DFT results

antifluorite magnesium methanide, uniaxial strain ε = -2.4% along [001] | r²SCAN+D4 | calculated energy band gap 0.99 eV